the gas-phase dissociative ionization e⁻ + GaCpMe → GaMe⁺ + Cp + 2 e⁻ was studied in ωB97M-V//ωB97X-D3(BJ) (remark: not checked against measurements), where its E_th (thermochemical, 0 K) equals 8.99 eV.